DFT results

At the HSE06 on r²SCAN geometries level, an O atom (bonded to 4 Zn; 3.06 Å from the defect) at an O vacancy holding two H (charge 0; as two H on metals; the missing O was bonded to 1 In and 3 Zn; nearest metals Zn at 1.9 Å, Zn at 2.0 Å, In at 2.1 Å, Zn at 2.7 Å and Zn at 2.9 Å) in amorphous In-Zn oxide (In:Zn = 1:2) (remark: such values missed their lab check; a learned potential made the glass) shows a ¹⁷O quadrupolar coupling constant C_Q of -2.81 MHz. According to r²SCAN+rVV10, the reaction Si-N + H2 → Si-H + H-N of one molecule with one Si-N bond in amorphous Si4O5N2 (at one 1.8 Å bond picked for a low transition state, with the attacked Si bonded to 3 N and 1 O, and the leaving N to 3 Si at angles of 88° and 129° to the bond) (remark: not checked against measurements; a learned potential made the glass) has an energy of the unreacted molecule adjacent to the bond vs. the isolated molecule and guest-free glass of -0.13 eV. According to harmonic transition-state theory on optB88-vdW//rev-vdW-DF2, the reaction MoO2F2* + Zn* → MoO2F* + ZnF* on Mo(110) precovered with 14.3 Zn per nm² (in-plane cell area 1.12 nm²) (remark: the same calculation in rev-vdW-DF2 missed its lab check on clean surfaces' barriers; the barrier may be too low, as DFT didn't follow the whole path; only an estimate, as no saddle converged; may be too fast, as any rise to the separated fragments isn't counted) has a log₁₀(k1/s⁻¹), forward step, per site with θ = 1 for each adsorbed reactant, T = 200 °C of 9.0, a log₁₀(k1/s⁻¹), forward step, per site with θ = 1 for each adsorbed reactant, T = 300 °C of 9.6 and a log₁₀(k1/s⁻¹), forward step, per site with θ = 1 for each adsorbed reactant, T = 400 °C of 10.0. At the harmonic transition-state theory on optB88-vdW//rev-vdW-DF2 level, the Si3H8* → SiH3SiH2* + SiH3* step on Si-terminated tetragonal-phase MoSi2(112) at an I pre-coverage of 5.6 nm⁻² (in-plane cell area 1.24 nm²) (remark: the same calculation in rev-vdW-DF2 missed its lab check on clean surfaces' barriers; the barrier may be far too high, as the path may not begin at the reactant's lowest pose; the surface itself rearranges; the layer rearranges into a higher form than its reference, and a lower one may exist; the search may have missed a lower arrangement of the layer; only an estimate, as no saddle converged) shows a base-10 logarithm of the reaction probability per incident gas molecule at 300 °C, if not blocked by the layer of -24.4. According to rev-vdW-DF2, the reaction Ru(C2H5)Cp(CO)2* → Ru(C2H5)Cp(CO)* + CO* on Ru(10-11) (remark: this method puts whole depositions too far uphill; a bond is so stretched that an adsorbate may be little more than its pieces) has an energy of reaction with all species adsorbed separately of -1.21 eV. According to r²SCAN+rVV10//rev-vdW-DF2, splitting of RhCl(PF3)2* into co-products RhCl(PF3)* and PF3* on the (100) face of rhodium (remark: this method puts whole depositions too far uphill; a bond is so stretched that an adsorbate may be little more than its pieces) has an energy of reaction with all species adsorbed separately of -0.18 eV. At the HISS level, missing O atom with N added, near the boundary of amorphous SiO2 on amorphous InGaZnO4 (at a depth of 5.6 Å in amorphous SiO2 from interface 1) (remark: one site in one model; the passivant doesn't stay bonded at the defect; includes a wider rearrangement of the stack; an unsure charge correction; its depth differs with its charge; the same calculation in HSE06 missed its lab check) shows a trap energy ET − EV for the +5/+3 transition, with respect to the a-InGaZnO4 valence band of 0.64 eV. According to transition-state theory on RPBE//r²SCAN+rVV10, the etch step *Ga + *AsH2 + HF(g) → *Ga-F + AsH3(g) (HF turning AsH2 into AsH3; once the site has reacted with 2 HF) on clean (110) facet of GaAs (simulation cell of 1.35 nm²) (remark: not checked against measurements) has a log10(r/s⁻¹) for barrier crossing per vacant site from the gas at 1 Torr and 250 °C of 0.4 and a log10(r/s⁻¹) for barrier crossing per vacant site from the gas at 1 Torr and 600 °C of 1.3. According to HISS, As on Ga's site with added H near the interface of Al2O3 on cation-terminated In0.5Ga0.5As(001) (interface 1 (cation-terminated upper (001) face of In0.5Ga0.5As under Al2O3), 0.6 Å into In0.5Ga0.5As) (remark: one site in one model; the passivant doesn't stay bonded at the defect; includes a wider rearrangement of the stack; not checked against measurements) has a detachment energy of hydrogen as a free atom, with the charge state staying at +1 of 2.75 eV, a hydrogen binding energy referenced to the isolated atom (Fermi energy at the center of the In0.5Ga0.5As bandgap, positive if favorable) of 2.45 eV and a binding energy relative to an isolated H atom with the Fermi level at the conduction band minimum of In0.5Ga0.5As (positive = bound) of 2.36 eV. At the PBEsol ΔSCF on r²SCAN+rVV10 geometries level, a Cl atom (in Cl4Ta; bonded to Ta) of reacted TaCl5 (split into Cl4Ta (on Si and Ti) and Cl (on Ti)) on bare TiSi2 (001) substrate (C54 phase) (coverage 0.64 × 10¹⁴ cm⁻²) (remark: not checked against measurements; the thin slab distorts; the surface is metastable, as it has a lower form; other products may be lower) shows a ΔEB(Cl 2p3/2) + Φ(adsorbate-free surface), relative to the average over 5 Cl bonded to Ta in gaseous TaCl5 of -3.28 eV. At the LAK ΔSCF on r²SCAN geometries level, an O atom (neighbours Ga at 1.91 Å (which has 4 O), Ga at 2.03 Å (5 O), In at 2.31 Å (6 O), In at 2.34 Å (5 O); 2.53 Å from the defect) at an O vacancy holding one H (charge +1; as H on metal; the missing O was bonded to 3 In and 1 Ga; nearest metals In at 2.0 Å, In at 2.1 Å, Ga at 2.1 Å, In at 2.7 Å and Ga at 3.7 Å) in amorphous In-Ga oxide (In:Ga = 3:1) (remark: not checked against measurements; a learned potential made the glass; without the cell's charged background, about 0.2 eV higher per unit of positive charge) shows an O 1s BE shift vs. mean O BE of the defect-free film of 0.54 eV. According to optB88-vdW//rev-vdW-DF2, the reaction Ir(cod)* → Ir(cyclo[CH2CH2CHCHCH2CHCHCH])* + H* on Ir(100) (cod: 1,5-cyclooctadiene) (remark: the same calculation in rev-vdW-DF2 missed its lab check) has a forward barrier Ea,fwd, referenced to the adsorbed reactant of 1.04 eV. According to DFT-r2SCAN, a Ga atom (neighbours O at 1.82, 1.84, 1.85 and 1.86 Å; nearest metal Ga at 2.97 Å; 6.5 Å from the defect) at an O vacancy holding one H (charge 0; as H on metal; the missing O was bonded to 2 In and 2 Ga; nearest metals Ga at 1.7 Å, Ga at 2.3 Å, In at 2.4 Å, In at 2.6 Å and Ga at 3.6 Å) in amorphous In-Ga oxide (In:Ga = 1:2) (remark: a learned potential made the glass; it may ionize in a larger cell; this form is never the stable one in HSE06) has a s contribution to the local spin moment in the PAW sphere of 0.009 electrons, an on-site p spin magnetisation within the PAW radius of 0.006 electrons and an atomic d spin population ρd within the PAW radius of 0.002 electrons. At the ωB97M-V with measured sublimation enthalpies level, the reaction Ni(EtCp)2(g) + 14 NH3(g) → Ni(s) + 14 HCN(g) + 23 H2(g) (remark: this method missed its lab check) shows a ΔH_298K for the reaction of 25.42 eV. At the PBEsol ΔSCF on r²SCAN+rVV10 geometries level, an O atom (bonded to C and Si) of intact adsorbed Si(OEt)4 on monoclinic ZrO2(-111) hydroxylated to 4.5 bridged OH groups/nm² (coverage 0.75 × 10¹⁴ cm⁻²) (remark: not checked against measurements; a bond of the surface opens) shows an O 1s XPS chemical shift with respect to gaseous tetraethyl orthosilicate (O bonded to C and Si) of -0.78 eV. At the optB88-vdW on rev-vdW-DF2 geometries level, an ordered monolayer of the silanetriol C7H10O3Si (O-H* + R-Si(OH)3 → O-Si(OH)2R* + H2O, R = benzyl) on 4H-SiC(0001) with one OH on every top-layer Si atom (molecular coverage 3.49 nm⁻², 2 per periodic cell) (remark: this kind of calculation missed its lab check; on the hexagonally stacked one of this polytype's two terraces; such changes were mostly too negative; the silanes aren't cross-linked; the uncoated slab has two close forms, which differ in work function) shows a work function change upon coating (vacuum level shift, no band bending) of 0.65 eV. At the r²SCAN+rVV10 level, the etch step (*Ge)2GeF2 + Cl(g) → (*Ge)GeClF2 + *Ge• (Cl• breaking the Ge-Ge back bond; once the site has reacted with 1 F2) on Ge(100) 2×1 with both atoms of every dimer bearing one F (surface area of 1.28 nm² per cell) (remark: not checked against measurements; its electronic state is in doubt; without the halogen atom's spin-orbit coupling) shows a reaction energy with the separated reactants as the zero of energy of -1.78 eV. According to RPBE//rev-vdW-DF2, Zr–CH3C(CH2)CH3 bond cleavage in Zr(CH3C(CH2)CH3)F3* to ZrF3* + CH3C(CH2)CH3* on the Al-terminated (110) surface of D023-ZrAl3 has a forward barrier Ea,fwd, referenced to the adsorbed reactant of 1.36 eV. According to HSE06 on r²SCAN+rVV10 geometries, (Mg, Ti) co-doped layered hexagonal AlN with 16.7% Mg and 16.7% Ti on the cation sites, layers held flat (in-plane cell vectors of the wurtzite phase's (0001) plane scaled by -1% biaxial strain, one special quasi-random Al32Mg8Ti8N48 cell) (remark: not checked against measurements) has an energy difference from the wurtzite film, E − E_film(wurtzite) of 326.4 meV per formula unit. At the HSE06 (partly with r²SCAN force constants) + T-matrix and Boltzmann transport level, the point defect Be(Ga) in beta-Ga2O3 (space group C2/m) (+1 charge state, tetrahedrally coordinated Ga site, defect density 1×10^20 cm^-3, without phonon-carrier scattering, cell with b < c < a) (remark: the same calculation in r2SCAN missed its lab check on dopants that give free carriers; the defect's scattering is probably a little low) shows an a-axis phonon thermal conductivity at 300 K of 9.77 W m-1 K-1, a phonon thermal conductivity in the b direction at 300 K of 15.2 W m-1 K-1 and a lattice thermal conductivity κL along c* at 300 K of 13.3 W m-1 K-1. At the r²SCAN molecular dynamics level, the recoil ejection of SiBr from the surface of bare buckled-dimer Si(100)-p(2×2) + Br (5.1 nm⁻²) (1.18 nm² cell, 0 K, one simulation of a 17.2 eV kick along the outward normal to the whole SiBr unit, which is anchored by 3 Si-Si bonds and whose Si sits 2.10 Å below the top atom) shows a F_restoring on SiBr at t = 77.57 fs of 0.72 eV/Å, a F_restoring on SiBr at t = 90.94 fs of 0.32 eV/Å and a F_restoring on SiBr at t = 102.69 fs of 0.13 eV/Å. At the HSE06 on r²SCAN+rVV10 geometries level, polar orthorhombic (Pca21) ZrO2 with Sr on 3.12% of the cation sites and Nb on 6.25% of the cation sites (zero external stress, random alloy modelled by one Zr29Nb2SrO64 SQS) (remark: not checked against measurements) shows a computed VBM–CBM gap (counting any defect levels) of 4.62 eV. According to r²SCAN+rVV10 on rev-vdW-DF2 geometries, an ordered monolayer of the phosphonic acid C10H6F17O3P (R-PO(OH)2 → RPO3H* + ½ H2, R = 1H,1H,2H,2H-perfluorodecyl) on clean Cu(110) (molecular coverage 3.19 nm⁻², 2 per periodic cell) (remark: this kind of calculation missed its lab check; such changes were mostly too negative; a thicker slab binds a little more weakly) has a ΔΦ of 0.25 eV. According to HSE06//r²SCAN+rVV10, the reaction O(g) → O(surface) on O-covered buckled-dimer Si0.5Ge0.5(100)-p(2×2) (6.5 O per nm², starting from the bare surface) (surface area of 1.23 nm² per cell) (remark: r2SCAN+rVV10 missed its lab check on metals; a rebuilt layer, which a real surface needn't reach; one random arrangement of the alloy) has an average ΔE of reaction over the coverage range from zero to the present coverage of -6.72 eV. At the DFT-r2SCAN level, La_Ta in a-Ta39Al14N47 (average over sites) (remark: not checked against measurements; a learned potential made the glass; only 2 sites gave a value; sites were chosen for an easy hop of the host's atom) shows an attractive interaction energy with a neighbouring Ta vacancy (negative if repulsive) of 0.50 eV and a vacancy-hop activation energy relative to Ta self-diffusion (migration barrier difference minus binding energy) of -0.75 eV. At the DFT-HSE06 level, Zr on Si's site next to interstitial H in α-quartz SiO2 (space group P3221) (net spin 1 μB at charge 0 and 0 μB at charge -1, in a metastable form at charge 0) (remark: one charge is never the lowest (negative U); one vibration describes it poorly; such barriers missed their lab check, and real ones can be far lower) shows a ΔEb for electron capture, q = 0 (classical, from potential energy curves along the configuration coordinate) of 0.16 eV and a Marcus barrier height for electron trapping at the defect with charge 0 of 0.15 eV. At the PBEsol on HSE06 geometries level, N on Ga's site in wurtzite GaN (space group P63mc) (charge -2, spin 1, about C1 symmetry, nucleus: Ga with 4 N at 1.84 to 2.01 Å, 2.79 Å from the atom with the most spin) (remark: the state is in doubt; the ground state is unsure; the isotropic part lacks core polarization) shows an isotropic hf interaction constant a of ⁶⁹Ga of -7.59 MHz and an anisotropic part (A∥ − a_iso)/2 of the ⁶⁹Ga hyperfine interaction of 0.77 MHz. At the rev-vdW-DF2 level, an ordered monolayer of the carboxylic acid C11H5F17O2 (R-COOH → RCOO* + H*, R = 1H,1H,2H,2H-perfluorodecyl, H* on a surface anion) on bare tetragonal SrTiO3(001), TiO2-ended (molecular coverage 3.3 nm⁻², 1 per periodic cell) (remark: this kind of calculation missed its lab check; such changes were mostly too negative) shows a work function change upon coating (vacuum level shift, no band bending) of 0.86 eV. At the r²SCAN+rVV10//rev-vdW-DF2 level, O2 adsorbed on Al/Ru-terminated RuAl(110) (remark: the same calculation in rev-vdW-DF2 missed its lab check; some starts fell apart, so it may be short-lived; the slab's lower magnetic state isn't used) shows an adsorption energy (negative values indicate binding) of -2.18 eV and a reaction energy of formation from gaseous H2O and gaseous H2 of 2.79 eV. According to HISS, interstitial O near the SiO2/Si(111) interface (0.4 Å into the Si from interface 2, bonded to 2 Si at charge 0) (remark: one site in one model; shallow levels aren't counted) has an equilibrium charge state for any Fermi level position in the Si gap of 0.00 e. At the DFT-r2SCAN level, an O atom (bonded to 2 In and 2 Ga; 2.57 Å from the defect) at an O vacancy holding one H (charge -1; as H on metal; the missing O was bonded to 2 In and 1 Ga; nearest metals Ga at 1.5 Å, In at 2.0 Å, In at 2.6 Å, In at 3.2 Å and Ga at 3.2 Å) in amorphous In-Ga-O with In:Ga = 2:1 (remark: not checked against measurements; a learned potential made the glass; it may ionize in a larger cell; metals trap two of the electrons, and in HSE06 such forms are almost never as stable as charge +1; without the cell's charged background, about 0.2 eV higher per unit of positive charge; with the core hole its sign may differ) shows an O 1s XPS binding energy shift (initial-state approximation) referenced to the mean of all O sites in the defect-free film of 0.38 eV and an initial-state O 1s core-level binding energy shift relative to the same atom in the defect-free structure of -0.14 eV. At the r²SCAN+rVV10 level, O/Ag(111) with 20.8 O atoms nm⁻² adsorbed on the originally clean surface (surface area of 0.86 nm² per cell) (remark: a rebuilt layer, which a real surface needn't reach; the slab may be too thin; this method missed its lab check on level shifts) shows a φ of 5.13 eV and a work function change relative to the unmodified surface of 0.62 eV.